DFT results

1. Sr$_{3}$Sc$_{2}$ZrAs$_{6}$ (C2/m): r²SCAN+rVV10 enthalpy of formation -1.34 eV/atom